Simulation summary

r2SCAN+rVV10 on rescaled r2SCAN geometries gives B bound to the Mo vacancy in Mo3Si (trimolybdenum silicide) in Pm-3n, cubic (B adjacent to 2 Si and 6 Mo) (remark: not checked against measurements) a binding energy Eb between the vacancy and the B interstitial (zero-point vibrations omitted, positive if binding is favourable) of 3.46 eV and an Eb(B–vacancy) for interstitial B (positive = bound, incl. r²SCAN ZPE) of 3.51 eV.

DFT (r2SCAN) predicts that the B–vacancy complex in Hf (hafnium metal) in P63/mmc, hexagonal (B coordinated by 6 Hf) (remark: not checked against measurements; a site further from the vacancy may bind it more) has a binding energy Eb between the vacancy and the B interstitial (zero-point vibrations omitted, positive if binding is favourable) of -0.03 eV and an interstitial B–vacancy binding energy including zero-point energy (positive = attractive) of -0.03 eV.